Q: What does r²SCAN-D4//ωB97X-D3(BJ) give for the gas-phase dissociative electron attachment e⁻ + ZnEtCl → ZnCl + C2H5⁻ (remark: not checked against measurements)?
A: The thermochemical threshold at 0 K is 3.17 eV.

Q: What does PBE0-D3(BJ)//ωB97X-D3(BJ) give for the gas-phase dissociative electron attachment e⁻ + B(OEt)2 → B(OEt) + OEt⁻ (remark: not checked against measurements)?
A: The thermochemical threshold at 0 K is 2.21 eV.

Task: estimate the B2GP-PLYP-D3(BJ)//ωB97X-D3(BJ) result for the gas-phase dissociative ionization e⁻ + ZnCl(OMe) → ZnCl⁺ + OCH3 + 2 e⁻ (remark: not checked against measurements).
Answer: thermochemical threshold at 0 K 12.41 eV

Q: What does r²SCAN-D4//ωB97X-D3(BJ) give for the gas-phase dipolar dissociation e⁻ + ICl → I⁺ + Cl⁻ + e⁻ (remark: not checked against measurements)?
A: The thermochemical threshold at 0 K is 8.92 eV.

Task: estimate the r²SCAN-D4//ωB97X-D3(BJ) result for the gas-phase ion-pair formation e⁻ + BH2Ph → BH2⁺ + Ph⁻ + e⁻ (remark: not checked against measurements).
Answer: thermochemical threshold at 0 K 12.51 eV

Q: What does CCSD(T)//ωB97X-D3(BJ) give for the gas-phase ion-pair formation e⁻ + SiHBr → SiBr⁺ + H⁻ + e⁻ (remark: not checked against measurements)?
A: The thermochemical threshold at 0 K is 9.62 eV.

Task: estimate the ωB97M-V//ωB97X-D3(BJ) result for the gas-phase dissociative electron attachment e⁻ + Mo(NtBu)Me2 → Mo(NtBu)Me + CH3⁻ (remark: not checked against measurements).
Answer: thermochemical threshold at 0 K 2.61 eV

Task: estimate the ωB97M-V//ωB97X-D3(BJ) result for the gas-phase electron–GaCl$_2$(NH$_2$) collision process yielding the GaCl(NH$_2$)⁺ fragment ion, a neutral Cl atom and 2 free electrons (remark: not checked against measurements).
Answer: thermochemical threshold at 0 K 11.76 eV

Task: estimate the r²SCAN-D4//ωB97X-D3(BJ) result for the gas-phase dissociative ionization e⁻ + Hmmp → mmp + H⁺ + 2 e⁻ (parent molecule: 1-methoxy-2-methyl-2-propanol, mmp: 1-methoxy-2-methyl-2-propoxyl radical).
Answer: thermochemical threshold at 0 K 17.82 eV

Q: What does r²SCAN-D4//ωB97X-D3(BJ) give for the gas-phase dissociative ionization e⁻ + AsH2(SiH3) → AsH(SiH3)⁺ (rearranged) + H + 2 e⁻ (remark: not checked against measurements)?
A: The thermochemical threshold at 0 K is 11.16 eV.

Task: estimate the r²SCAN-D4//ωB97X-D3(BJ) result for the gas-phase dissociative electron attachment e⁻ + SiHMeCl2 → SiHCl2 + CH3⁻ (remark: not checked against measurements).
Answer: thermochemical threshold at 0 K 3.76 eV

Q: What does B2GP-PLYP-D3(BJ)//ωB97X-D3(BJ) give for the ionizing electron–W(CO)(NO) collision producing W(NO) + CO⁺ + 2e in the gas phase (remark: not checked against measurements; spin-contaminated; a ground state's spin is unsure)?
A: The thermochemical threshold at 0 K is 15.93 eV.

Task: estimate the ωB97M-V//ωB97X-D3(BJ) result for the gas-phase ion-pair formation e⁻ + IrMeCl → IrMe⁺ + Cl⁻ + e⁻ (remark: not checked against measurements; a ground state's spin is unsure).
Answer: thermochemical threshold at 0 K 8.07 eV

Q: What does B2GP-PLYP-D3(BJ)//ωB97X-D3(BJ) give for the gas-phase ion-pair dissociation e⁻ + SnCl$_3$(NSi$_2$H$_6$) → SnCl$_2$(NSi$_2$H$_6$)⁺ + Cl⁻ + e⁻ (remark: not checked against measurements)?
A: The thermochemical threshold at 0 K is 7.94 eV.

Task: estimate the r²SCAN-D4//ωB97X-D3(BJ) result for the gas-phase dissociative electron attachment e⁻ + Si(NMe2)(OMe)3 → Si(NMe2)(OMe)2⁻ + OCH3 (remark: not checked against measurements).
Answer: thermochemical threshold at 0 K 3.78 eV

Task: estimate the B2GP-PLYP-D3(BJ)//ωB97X-D3(BJ) result for the gas-phase EI fragmentation pathway Nb(OH)3 + e⁻ → [Nb(OH)2]⁺ + OH + 2e⁻ (remark: not checked against measurements; a ground state's spin is unsure).
Answer: thermochemical threshold at 0 K 11.58 eV